{"compound": "Al18Ga30N48:Ge", "method": "VASP (PBEsol, Makov-Payne)", "ε(+/−) depth [eV]": -0.801, "correlation energy (U) [eV]": 1.68}
{"compound": "Sn defect in Al24Ga24N48 (−2% strain)", "method": "VASP (PBEsol, Makov-Payne)", "ε(+/−) depth [eV]": -0.159, "correlation energy (U) [eV]": 0.403, "energy for optical ionization [eV]": 1.10}
{"compound": "C defect in Al16Ga30B2N48 (−1.5% strain)", "method": "Our DFT code (r²SCAN, Freysoldt)", "ε(+/−) depth [eV]": 0.0506, "correlation energy (U) [eV]": -0.0152}
{"compound": "Se defect in Al32Ga16N48 (+2% strain)", "method": "VASP (PBEsol, Makov-Payne)", "ε(+/−) depth [eV]": -0.471, "energy for optical ionization [eV]": 0.652}